{"formula": "Pt3TiSi4", "sg": "Pm, no. 6", "xc": "PET-OMAD-S (machine-learned potential)", "volume per atom [Å^3/atom]": 15.0}